Computed values

Task: estimate the WC result for orthorhombic BaSr₂Hf₃O₉ (Cmmm).
Answer: electron effective mass 0.46 m_0

Q: What does optB88-vdW give for HfWTi2O8 (Cmmm) (remark: doubtful: it includes the strain energy of another functional's geometry)?
A: The enthalpy of formation is -3.24 eV atom⁻¹.

Q: What does HSE06@PBE give for orthorhombic SnHfO₄ (Cmmm) (fixed SnGeO₄ cell)?
A: The calculated minimum vertical band gap is 5.202 eV.

Q: What does GGA-PBEsol give for monoclinic ordered Ga₀.₅Al₁.₅O₃ (Cm)?
A: The mean atomic volume is 9.8 Å³/atom.

Task: estimate the PW91 result for rhombohedral K₂TaNbO₆ (R3m) (under biaxial strain of +3% in the (0001) plane).
Answer: mean atomic volume 13.8 Å³/atom

Q: What does GGA-PBEsol give for ZrHfO4 (P21)?
A: The ⟨d_NN⟩ (Hf site, 7-fold coordination) is 2.136 Å.

Task: estimate the MACE-MPA-0 (machine-learned potential) result for trigonal AlBiO₄ (P3₁21).
Answer: mean atomic volume 16.2 Å³/atom

Q: What does optB86b-vdW give for PdNiGe2 (Pmn21)?
A: The average DOS within approximately ±0.2 eV of the Fermi level is 0.290 states/eV per atom.

Task: estimate the GGA-PBEsol result for CoCu (P-6m2).
Answer: average DOS within approximately ±0.2 eV of the Fermi level 1.034 states/eV per atom, average v_F 3.099 10⁵ m/s, spin polarization ratio near the Fermi energy -66.55 % and maximum site-projected spin moment 1.647 μ_B

Task: estimate the GGA-PBEsol result for orthorhombic VNiAu (Imm2).
Answer: DOS at the Fermi level 0.739 states/eV per atom and average v_F 3.184 10⁵ m/s

Task: estimate the DFT-LDA result for tetragonal RbN₂ (I4/mmm) (under biaxial strain of +0.75% in the (100) plane).
Answer: wavenumber of the lowest-lying optical phonon at the Brillouin zone centre (negative if imaginary) 194.8 cm⁻¹

Task: estimate the GGA-PBEsol result for monoclinic GeSSe (C2).
Answer: enthalpy of formation -0.19 eV atom⁻¹

Task: estimate the r2SCAN+rVV10 result for rhombohedral Cd₂PI (R3m) (under biaxial strain of -1% in the (0001) plane).
Answer: calculated minimum vertical band gap 0.387 eV

Q: What does GGA-PBE give for a 2D sheet of P?
A: The ionization energy is 5.05 eV.

Q: What does PET-OMAD-S+D3(BJ) (machine-learned potential) give for Al2SeS (P-6m2)?
A: The enthalpy of formation is -0.74 eV atom⁻¹.

Q: What does MEAM (force field) give for cubic Zr₃Cu (Pm3̄m) (uniaxial [111] strain of -0.5%)?
A: The mean atomic volume is 20.1 Å³/atom.

Q: What does SevenNet-l3i5 (machine-learned potential) give for cubic V₂InO₄ (Fd3̄m) (remark: not the ground state)?
A: The wavenumber of the lowest-lying optical phonon at the Brillouin zone centre (negative if imaginary) is 86.61 cm⁻¹.

Q: What does PET-MAD-S 1.6 (machine-learned potential) give for rhombohedral Zr₃Mo₃Bi₂ (R32) (under biaxial strain of -2% in the (0001) plane)?
A: The mean atomic volume is 19.1 Å³/atom.

Task: estimate the GGA-PBEsol result for CaSrTi2O6 (P4/mmm).
Answer: calculated band gap 1.83 eV

Q: What does PET-OMat-S (machine-learned potential) give for trigonal NaLiTa₂O₄ (P3̄m1) (under biaxial strain of -0.8% in the (0001) plane)?
A: The mean atomic volume is 10.3 Å³/atom.

Task: estimate the GGA-PBE result for PbSrZr2O6 (I-42m).
Answer: density 6.657 g cm⁻³, mean nearest-neighbour (NN) spacing 2.216 Å, cell parameter a 5.828 Å, cell parameter along the c axis 8.419 Å and ⟨d_NN⟩ (Zr site, 6-fold coordination) 2.109 Å

Task: estimate the DFT-LDA result for 1T-PtSe₂.
Answer: average DOS within approximately ±0.2 eV of the Fermi level 0.257 states/eV per atom and average v_F 4.773 10⁵ m/s

Task: estimate the PET-OMat-S (machine-learned potential) result for tetragonal CuIn₂PS₂ (I4̄m2).
Answer: mean atomic volume 23.2 Å³/atom

Q: What does r²SCAN give for tetragonal ScAgZr₂O₆ (I4̄2m)?
A: The calculated band gap is 2.46 eV.